## MgTe (space group Fm-3m), neutral Te vacancy, 54-atom cell, Te-rich
LDA results
remark: doubtful: it includes the strain energy of another functional's geometry
ΔEf: 2.51 eV

## beta-Nb₂N, neutral v(Nb) center, 27-atom cell, N-rich growth conditions
MACE-MPA-0 (machine-learned potential) results
ΔEf: 1.24 eV